Computed values

| Formula | Theory | Remark | Energy of reaction with all species adsorbed separately [eV] |
|---|---|---|---|
| scission of surface-bound Ru(C2H4)Cl3 into surface-bound RuCl3 and C2H4 on the Al/Ru termination of RuAl(110) | rev-vdW-DF2 | this method puts whole depositions too far uphill | 0.14 |
| the reaction C2H2* → CHC* + H* on Al-terminated Ni2Al3(10-11) | RPBE//rev-vdW-DF2 | not checked against measurements | 0.62 |